We ran HSE06 on r2SCAN geometries on an O atom (bonded to 1 In and 2 Ga; 2.42 Å from the defect) at an O vacancy (charge 0; the missing O was bonded to 2 In and 1 Ga; nearest metals Ga at 1.5 Å, In at 1.7 Å, In at 2.5 Å, Ga at 2.8 Å and Zn at 3.1 Å) in amorphous In-Ga-Zn oxide (In:Ga:Zn = 2:3:1) (remark: such values missed their lab check; a learned potential made the glass) and found that its ¹⁷O NMR quadrupolar coupling parameter C_Q is 5.98 MHz.
We ran DFT-r2SCAN on an O atom (bonded to 3 In and 1 Zn; 2.70 Å from the defect) at an O vacancy holding one H (charge -1; as H on metal; the missing O was bonded to 2 In, 1 Ga and 1 Zn; nearest metals Zn at 2.0 Å, Ga at 2.1 Å, In at 2.3 Å, In at 2.5 Å and In at 3.2 Å) in amorphous phase of In-Ga-Zn-O with 3:1:1 cation stoichiometry (remark: such values missed their lab check; a learned potential made the glass; it may ionize in a larger cell; metals trap two of the electrons, and in HSE06 such forms are almost never as stable as charge +1) and found that its ¹⁷O NMR quadrupolar coupling parameter C_Q is -2.54 MHz and its electric field gradient asymmetry parameter is 0.24.
We ran HSE06 on r2SCAN geometries on an O atom (bonded to 1 Ga and 2 Zn; 1.63 Å from the defect) at an O vacancy with one H 2.5 Å away (charge +1; as H on metal; the missing O was bonded to 3 Ga; the metals nearest to the vacant site are Ga at 1.8 Å, Ga at 2.2 Å, Ga at 2.3 Å, Zn at 2.8 Å and Ga at 3.1 Å) in amorphous phase of In-Ga-Zn-O with 1:4:1 cation stoichiometry (remark: such values missed their lab check; a learned potential made the glass) and found that its ¹⁷O NMR quadrupolar coupling parameter C_Q is 5.05 MHz.
We ran HSE06 on r2SCAN geometries on an O atom (bonded to 3 Ga; 2.72 Å from the defect) at an O vacancy holding one H (charge -1; as H on metal; the missing O was bonded to 3 Ga; nearest metals Ga at 1.7 Å, Ga at 1.8 Å, Ga at 2.2 Å, In at 3.2 Å and Ga at 3.4 Å) in amorphous In-Ga mixed oxide with a molar In-to-Ga ratio of 1:5 (remark: such values missed their lab check; a learned potential made the glass; metals trap two of the electrons, and in HSE06 such forms are almost never as stable as charge +1) and found that its ¹⁷O NMR quadrupolar coupling parameter C_Q is 6.34 MHz.